When the reaction [C4H10O3P]H* + Hf(MeCp)2Me(OMe) → [C4H10O3P]Hf(MeCp)2(OMe)* + CH4 (Hf(MeCp)2Me(OMe) = methoxo(methyl)bis(methylcyclopentadienyl)hafnium) at a full inhibitor layer of butylphosphonic acid (bound by BuPO3H2 → PC4H10O3* + ½ H2; 5.7 per nm²), less one molecule per cell, on bare (0001) face of ruthenium (A = 1.57 nm², P = 10 Pa) is calculated with transition-state theory on optB88-vdW//r2SCAN+rVV10 (remark: not checked against measurements; from a constrained structure, not a true saddle; the final products' energy is unknown; the reference layer relaxed to a lower form; with estimated vibrations), the log10 of net reaction events per site per second at 150 °C, disregarding competing reactions is -37.0, the log10 of net reaction events per site per second at 250 °C, disregarding competing reactions is -30.8 and the log10 of net reaction events per site per second at 350 °C, disregarding competing reactions is -26.6.
When the reaction O-H* + MoCp2H2 → O-MoH(C5H5)2* + H2 (MoCp2H2 = bis(cyclopentadienyl)dihydridomolybdenum) on β-Si3N4(0001) surface terminated with 6.0 OH nm⁻² and 6.0 NH nm⁻² (A = 1.50 nm², P = 10 Pa) is calculated with transition-state theory on rev-vdW-DF2//r2SCAN+rVV10 (remark: this method missed its lab check on sticking probabilities; the slab has a lower form; with estimated vibrations), the log10 of net reaction events per site per second at 150 °C, disregarding competing reactions is -10.0, the log10 of net reaction events per site per second at 250 °C, disregarding competing reactions is -8.1, the log10 of net reaction events per site per second at 350 °C, disregarding competing reactions is -6.8 and the log10 of net reaction events per site per second at 450 °C, disregarding competing reactions is -5.8.
We ran transition-state theory on rev-vdW-DF2//r2SCAN+rVV10 on the reaction MoCl5 → MoCl4* + Cl* at a full inhibitor layer of butylsilane (bound by SiH3(nBu) + H* → SiC4H11* + H2; 2.7 per nm²) on amorphous Al2O3 film surface with an areal OH density of 7.2/nm² (A = 1.11 nm², P = 10 Pa) (remark: not checked against measurements; an unconfirmed saddle; one patch of a glass that a learned potential made; the product can fall back, so it assumes a further step that takes 1 s; the slab has a lower form; with estimated vibrations) and found that its log10 of net reaction events per site per second at 250 °C, disregarding competing reactions is -9.2, its log10 of net reaction events per site per second at 400 °C, disregarding competing reactions is -10.3 and its log10 of net reaction events per site per second at 550 °C, disregarding competing reactions is -10.9.
We ran transition-state theory on HSE06-D3(BJ)//r2SCAN+rVV10 on the reaction O-H* + Ru(C6H6)(chd) → O-Ru(chd)(C6H6·H)* (Ru(C6H6)(chd) = (benzene)(1,3-cyclohexadiene)ruthenium) on Cu2O(100) with 5.6×10¹⁴ cm⁻² bridging OH (copper native oxide model) (A = 1.43 nm², P = 10 Pa) (remark: r2SCAN+rVV10 missed its lab check on sticking probabilities; a lower path may exist; the product can fall back, so it assumes a further step that takes 1 s; with estimated vibrations) and found that its log10 of net reaction events per site per second at 150 °C, disregarding competing reactions is -19.6, its log10 of net reaction events per site per second at 250 °C, disregarding competing reactions is -18.4, its log10 of net reaction events per site per second at 350 °C, disregarding competing reactions is -17.6 and its log10 of net reaction events per site per second at 450 °C, disregarding competing reactions is -17.0.